{"formula": "fluorinated MgO(111), with 13.1 bridging F per nm², after adsorbing 8.7 HF per nm²", "case": "0.92 nm² cell", "xc": "r2SCAN+rVV10", "remark": "a rebuilt layer, which a real surface needn't reach; from a provisional projection", "mean ICOHP per H–O bond, added H with 1 O neighbours [eV]": -9.26, "average covalent bond order ICOBI between H and O for newly added H bonded to 1 O": 0.78}
{"formula": "anatase TiO2(001) with 10.9 HCl per nm² adsorbed on the clean surface", "case": "1.28 nm² cell", "xc": "r2SCAN+rVV10", "remark": "a rebuilt layer, which a real surface needn't reach; from a provisional projection; the starting surface has a lower form", "mean ICOHP per H–O bond, added H with 1 O neighbours [eV]": -8.82, "average covalent bond order ICOBI between H and O for newly added H bonded to 1 O": 0.70}